According to r2SCAN+rVV10, the reaction O-Si(OEt)3* + H2 → O-SiH(OEt)2* + EtOH (co-reactant's ligand exchange; following O-H* + Si(OEt)4 → O-Si(OEt)3* + EtOH; the grafted Si is bonded to one O of the surface) on α-cristobalite SiO2(101) with 4.9 single silanols per nm² (1.63 nm² cell) has a highest occupied level of the slab (after the step, with any gaseous product gone, relative to vacuum) of -7.46 eV, a lowest unoccupied level of the slab (after the step, with any gaseous product gone, relative to vacuum) of -0.93 eV and a change in the cell's outward dipole (after the step, with any gaseous product gone, from the surface before the step) of 0.12 e Å.

At the r2SCAN+rVV10 level, the etch step Br2(g) → Br (on 1 Al) + Br (on 1 O), with the surface's O-Al formed (Br2 breaking its Br-Br bond) on bare α-Al2O3(0001) (1.37 nm² cell) shows a highest occupied level of the slab (before the step, relative to vacuum) of -6.70 eV, a lowest unoccupied level of the slab (before the step, relative to vacuum) of -1.34 eV and a change in the cell's outward dipole (with the products adsorbed, from the surface before the step) of -0.68 e Å.